{"compound": "As4Mg2SiSn", "space_group": "#82", "system": "Mg-on-Sn antisite defect", "method": "DD-RSH-CAM", "remark": "further charges may be stable", "charge-state transition level (−2/−1) referenced to the VBM [eV]": 0.80, "charge-state transition level (−2/−1) under the CBM [eV]": 1.27}
{"compound": "AgF6MgY", "space_group": "#102", "system": "F vacancy, Wyckoff position 4c at (0.17, 0.17, 0.51)", "method": "r2SCAN with HSE06 band edges", "remark": "further charges may be stable", "charge-state transition level (−1/+1) referenced to the VBM [eV]": 2.86, "charge-state transition level (−1/+1) under the CBM [eV]": 2.07}
{"compound": "PtS", "space_group": "P42/mmc", "method": "r2SCAN with HSE06 band edges", "p-type doping limit above the VBM [eV]": -1.06, "n-type pinning energy below the conduction band minimum [eV]": -0.29}
{"compound": "Sc3IrZn2", "space_group": "Cmmm", "system": "(010) surface, ending in Zn over Sc", "method": "r2SCAN", "surface energy σ [J/m2]": 1.51}